Calculated properties

According to RPBE on rescaled r2SCAN geometries, a free-standing 0.73 nm thick (100) film of PtAl (space group #198) (6 atomic layers, both surfaces ending in Al/Pt, truncated 0.92 Å above the next Al/Pt layer, ordered top-side F adsorbate layer, 4.2 × 10¹⁴ atoms/cm²) (remark: not checked against measurements) has a [E(slab + n F) − E(slab) − (n/2) E(F2)]/n without ZPE of -3.76 eV.

At the r2SCAN level, a free-standing 1.18 nm thick (111) film of Mo (space group Im-3m) (13 atomic layers, with 5.8 F atoms/nm² adsorbed in an ordered layer on the top face) (remark: not checked against measurements) shows a [E(slab + n F) − E(slab) − (n/2) E(F2)]/n without ZPE of -4.45 eV.